Simulation summary

Calculations on the La₂Pd₂Au₃ (001) surface (space group C2/m) (20.1 Å thick film) with HSEsol (remark: doubtful: it includes the strain energy of another functional's geometry) yield a surface energy of 1.29 J/m2.

Calculations on the Ti₂Se₃ (010) surface (space group P2₁/m) (8.8 Å thick film) with r2SCAN+D3(BJ) yield a work function of 4.76 eV.

Calculations on a neutral vacant potassium site (4-fold site) in K₆Fe₂O₅ (space group Cm) (26-site supercell) with B1WC yield a calculated widest gap near the Fermi level of 1.522 eV, a calculated gap between filled and empty levels of 1.522 eV, a net spin moment of the cell of 1 μB and a largest spin moment on one atom of 3.496 μB.

Calculations on a neutral magnesium antisite on the aluminum site in CaMgAl (space group C2/m) (36-site supercell) with r2SCAN+D4 yield a density of states within about 0.4 eV of the Fermi level of 0.524 states/eV per atom.

With BEEF-vdW, we obtain for the Cu₁₁Al (101̄0) surface (space group P6̄2m) (3.8 Å thick film) a work function of 4.56 eV.

With r2SCAN+rVV10, we obtain for a neutral vacant calcium site (next to 2 Ba, 6 Ca and 4 Sr) in Ba₃Sr₃Ca₈ (space group P1̄) (28-atom supercell, referenced to the pure elements) a defect formation energy of 1.15 eV.

With PET-OMat-S (machine-learned potential), we obtain for the pyrite-type FeTe₂ (001) surface (15.4 Å thick film) a surface energy of 0.65 J/m2.

With HSE12s, we obtain for the (001) surface of LaFeSi2 (space group Cmcm) (10.0 Å film) a calculated band gap of 0.00 eV.